First-principles data

Nb2Mo3 in C2/m, (100) surface, 13.0 Å film | r2SCAN meta-GGA | density of electronic states g(E) within roughly 0.2 eV on either side of the Fermi level: 0.711 states/eV per atom
(11-20) ordered CdSe0.5Te0.5 surface in P3m1, t_film = 8.9 Å | GGA-PBEsol | valence band maximum below the vacuum level: 5.6 eV
FeCo2 in P-6m2 | GGA-PBEsol | volume per atom: 10 Å^3/atom
TiIrO4 in Cmmm | vdW-DF-cx (remark: without LO-TO splitting) | top zone-centre optical mode: 776 cm-1
(1 1 0) cubic boron phosphide surface, t_film = 9.6 Å | GGA-PBEsol | γ_surf: 2.2 J m-2
ZnHgTe2 in R3m, (11-20) surface, 4.5 Å film | GGA-PBE | CBM depth below vacuum: 3.6 eV
Ru3Pt in Imm2 | GGA-PBEsol | unit-cell parameter a: 2.712 angstrom | lattice parameter b: 8.623 angstrom | cell length c: 4.695 angstrom | theoretical density: 15.07 g cm⁻³ | average nearest-neighbour interatomic distance: 2.642 angstrom | shortest interatomic distance: 2.639 angstrom
(11-20) PbCdSSe surface in P3m1, t_film = 4.1 Å | HSE06@PBE | calculated band-gap energy: 1.4 eV
Pb3ZrTi2O9 in Cmm2, neutral V_{O} defect (next to 1 Ti), 30-atom simulation cell | r2SCANh | calculated maximum gap around the Fermi energy: 1.640 eV | calculated E_gap (HOMO-LUMO): 1.490 eV
(1 0 0) ordered In0.4Al0.6As surface in I-4m2, t_film = 8.3 Å | GGA-PBEsol | CBM depth below vacuum: 4.2 eV
(1 0 0) YMnAl surface in P4/nmm, t_film = 10.5 Å | GGA-PBEsol | density of electronic states g(E) within roughly 0.2 eV on either side of the Fermi level: 0.988 states/eV per atom | spin polarisation in the vicinity of the Fermi level: -17.78 % | largest on-site spin moment: 2.548 Bohr magnetons
(11-20) GeSiCSn surface in P3m1, t_film = 3.7 Å | AM05 (remark: doubtful: it includes the strain energy of another functional's geometry) | γ_surf: 0.8 J m-2